DFT results

Within r2SCAN+rVV10, a-SiO<sub>2</sub>–La<sub>2</sub>O<sub>3</sub>–P<sub>2</sub>O<sub>5</sub> (66.7 mol% SiO<sub>2</sub>, 26 mol% La<sub>2</sub>O<sub>3</sub>, 7.3 mol% P<sub>2</sub>O<sub>5</sub>) (remark: a learned potential made the glass) is found to have an electronic dielectric constant of 3.03 and a static dielectric constant of 12.1.
Within r²SCAN, amorphous Co<sub>84</sub>Nb<sub>16</sub> alloy (at.%) (remark: a learned potential made the glass; some cells are partly ordered) is found to have a harmonic heat capacity (100 K) of 0.223 J/(g K), a harmonic heat capacity (150 K) of 0.295 J/(g K), a harmonic heat capacity (200 K) of 0.330 J/(g K), a harmonic heat capacity (250 K) of 0.349 J/(g K), a harmonic heat capacity (300 K) of 0.360 J/(g K) and a harmonic heat capacity (400 K) of 0.372 J/(g K).
Within r²SCAN, tin-site hafnium in a-O<sub>60</sub>Zn<sub>20</sub>Sn<sub>20</sub> (averaged over sites) (remark: the same calculation in HSE06 failed its lab check; a learned potential made the glass) is found to have a transition level above valence band (+1/0) of 0.01 eV.
amorphous Nb35Ti7Te58 oxide was studied in r2SCAN+rVV10 (remark: a learned potential made the glass; this method failed its lab check; its conductivities tend to be low), where its Allen-Feldman thermal conductivity at 300 K equals 0.628 W/(m K) and its thermal diffusivity at 300 K equals 0.292 mm²/s.
a-Ge<sub>28</sub>As<sub>41</sub>Te<sub>24</sub>Se<sub>7</sub> (at.%) was studied in r2SCAN with HSE06's shift (remark: a learned potential made the glass), where its refractive index at 1550 nm equals 4.388.
a-Ge<sub>44</sub>Te<sub>50</sub>Se<sub>6</sub> (at.%) was studied in r2SCAN+rVV10 (remark: a learned potential made the glass), where its harmonic heat capacity (500 K) equals 0.245 J/(g K) and its harmonic heat capacity (600 K) equals 0.246 J/(g K).
a-Hf<sub>0.68</sub>Zr<sub>0.17</sub>Al<sub>0.1</sub>Si<sub>0.05</sub>O<sub>0.78</sub>N<sub>0.78</sub> was studied in r2SCAN+rVV10 (remark: a learned potential made the glass), where its Cahill-Pohl minimum thermal conductivity at 300 K equals 0.96 W/(m K), its Cahill-Pohl minimum thermal conductivity at high temperature equals 1.1 W/(m K), its longitudinal speed of sound equals 5.16 km/s and its transverse speed of sound equals 2.71 km/s.
Within r²SCAN, a-Al<sub>0.48</sub>Hf<sub>0.26</sub>Mg<sub>0.21</sub>Si<sub>0.05</sub>O<sub>0.73</sub>N<sub>0.55</sub> (remark: a learned potential made the glass) is found to have a static dielectric constant of 12.711.
Within r2SCAN with HSE06's shift, a-Ge<sub>31</sub>Te<sub>50</sub>S<sub>19</sub> (at.%) (remark: a learned potential made the glass; this method failed a lab check: Tauc gap, between like materials) is found to have a theoretical Tauc gap of 0.740 eV.
a-La<sub>2</sub>O<sub>3</sub>–SrO (40.8 mol% La<sub>2</sub>O<sub>3</sub>, 59.2 mol% SrO) was studied in r2SCAN+rVV10 (remark: a learned potential made the glass), where its mean Born charge (La) equals 3.88 e, its mean Born charge (O) equals -2.53 e and its mean Born charge (Sr) equals 2.41 e.
Within r2SCAN+rVV10, a-Si<sub>0.5</sub>Al<sub>0.38</sub>B<sub>0.12</sub>O<sub>1.03</sub>N<sub>0.48</sub> (remark: a learned potential made the glass) is found to have a density of 2.785 g/cm³, a Young's modulus of 137.209 GPa, a mean coordination of the cations of 3.992, a mean bond length of 1.714 Å and a formation energy of -2.323 eV/atom.
a-SnO<sub>2</sub>–In<sub>2</sub>O<sub>3</sub>–Al<sub>2</sub>O<sub>3</sub> (78.8 mol% SnO<sub>2</sub>, 15.8 mol% In<sub>2</sub>O<sub>3</sub>, 5.5 mol% Al<sub>2</sub>O<sub>3</sub>) was studied in r2SCAN+rVV10 (remark: a learned potential made the glass; this method failed its lab check; its conductivities tend to be low), where its Allen-Feldman thermal conductivity (100 K) equals 0.416 W/(m K), its Allen-Feldman thermal conductivity (150 K) equals 0.558 W/(m K), its Allen-Feldman thermal conductivity (200 K) equals 0.660 W/(m K), its Allen-Feldman thermal conductivity (250 K) equals 0.733 W/(m K), its Allen-Feldman thermal conductivity (400 K) equals 0.848 W/(m K) and its Allen-Feldman thermal conductivity (500 K) equals 0.883 W/(m K).